Calculated properties

Compound	Symmetry	Method	E$_{f}$ [eV/atom]
Zn$_{2}$InAsSe$_{2}$	Imm2	r2SCAN+rVV10	-0.63
InBi	P4/nmm	r2SCAN+rVV10	-0.03
LiCuMgGeTe$_{4}$	I$\bar{4}$	r²SCAN	-0.53
CaGeN$_{2}$	P2$_{1}$2$_{1}$2$_{1}$	r2SCAN+U	-0.80
KMgAsO$_{4}$	P6$_{3}$	r²SCAN	-2.13
cadmium tetraiodomercurate (HgCdI$_{4}$)	I$\bar{4}$	LDA	-0.38
Cs$_{10}$Hf$_{5}$O$_{2}$F$_{30}$	C2/m	r2SCAN+rVV10	-3.49
Ag$_{2}$MgIn$_{4}$Te$_{4}$Se$_{4}$	P$\bar{4}$2m	r2SCAN+D4	-0.59